PdF4 (Fdd2), (100) face, 11.5 Å film; HISS; electron affinity 8.6 eV
MnFe5Ni6 (C2/m); GAM (remark: doubtful: it includes the strain energy of another functional's geometry); heat of formation 0.0 eV atom⁻¹
ordered Zn0.2Hg0.8Se0.4Te0.6 (Cm); Stillinger-Weber (force field); transverse elastic wave velocity in the polycrystal 1.494 km s⁻¹; Debye characteristic temperature from elastic data 160.5 K
HfNbMnCo (F-43m), neutral Mn vacancy, 32-atom cell, from the pure elements; TM (remark: doubtful: it includes the strain energy of another functional's geometry); E_form 1.4 eV
Co2P2O7 (C2/m); HSE; computed widest DOS gap near the Fermi level EF 4.438 eV; computed energy gap between occupied and unoccupied states 4.438 eV; largest atomic spin magnetic moment 2.727 μ_B
IrCoGa2 (P4/mmm), (110) surface, 8.3 Å film; r2SCAN+rVV10; surface energy 1.9 J m⁻²
AgCu6 (Immm), (010) surface, 8.7 Å film; GGA-PBEsol; work function 4.5 eV
TaW4Ir5 (P4/mmm), neutral W vacancy (site 2 of 2), 40-atom cell, from the pure elements; PET-OMAD-S (machine-learned potential); E_form 2.9 eV
Ni2AuCu (P4mm), (110) surface, 7.7 Å film; GGA-PBEsol; mean nearest-neighbour (NN) spacing 2.409 Å; distance between the top and bottom atomic planes of the slab 6.045 Å; shortest interatomic distance 2.283 Å
HfZr2TaS8 (C2/m), Bi substituting for S (site 3 of 4), 1 in 16; PET-OMat-S (machine-learned potential) (remark: doubtful: it includes the strain energy of another functional's geometry); substitution energy E_sub 2.9 eV
Ti4MoAl3 (Cm), neutral Ti-on-Al antisite (next to 3 Al, 2 Mo and 7 Ti), 32-atom cell, from the pure elements; LDA (remark: doubtful: it includes the strain energy of another functional's geometry); E_form 0.7 eV
ordered SrPd2Ge1.5Si0.5 (P-4m2), neutral Ge vacancy (5-fold site), 30-atom cell, from the pure elements; HSE (remark: doubtful: it includes the strain energy of another functional's geometry); E_form 1.3 eV